When trigonal Bi₂PbSrLi₂ (space group No. 164) is calculated with PBEsol, the Hill shear modulus is 24.08 GPa, the aggregate Young's modulus Y (VRH) is 58.70 GPa, the C11 is 70.92 GPa, the C12 is 17.93 GPa, the C13 is 24.06 GPa and the C33 is 44.40 GPa.
When SrScInO4 (space group Cmc21) is calculated with r2SCAN+D3(BJ)-ATM (remark: doubtful: it includes the strain energy of another functional's geometry), the formation energy from the elements is -2.95 eV/atom.